Si₃As₄ (P4̄3m)
functional: phonons at Γ and the response to a field (r2SCAN+rVV10)
static permittivity, as AMSET was given it: 14.6
polar phonon's effective energy: 42 meV

VPd6Al (P4/mmm)
functional: r²SCAN
bulk modulus: 185 GPa